Simulation summary

Compound  Space group  Functional  Computed band gap [eV]  experiment
tantalum pentoxide  I4/mmm, tetragonal  HSE06@PBE  3.44  Ta2O5 (phase not stated): band gap 4.2 eV (300 K)